Simulation summary

Within PET-OMAD-S (machine-learned potential), tetragonal Mg3Y2Sc in P4/mmm (remark: without LO-TO splitting) is found to have a maximum zone-center phonon frequency (no LO-TO splitting) of 238 1/cm. monoclinic AgCdAlTe3 in Cm was studied in r²SCAN, where its effective mass of electrons equals 0.13 m_e. Within MACE-MPA-0 (machine-learned potential), rhombohedral LaNiCuGa in R3m (under uniaxial strain of +3% in the [1-100] direction, other dimensions fixed) (remark: without LO-TO splitting) is found to have a maximum zone-center phonon frequency (no LO-TO splitting) of 192 1/cm. Within PET-OMat-S (machine-learned potential), In2AgSn2 in P3m1 (remark: doubtful: it relaxed to a cell whose proportions differ from the given one's by over 8%) is found to have a GH of 3.54 GPa, an isotropic Young's modulus in the Voigt–Reuss–Hill (VRH) scheme of 10.29 GPa, an elastic modulus C11 of 40.97 GPa, an elastic modulus C12 of 33.89 GPa, an elastic modulus C13 of 35.78 GPa and an elastic modulus C33 of 44.53 GPa.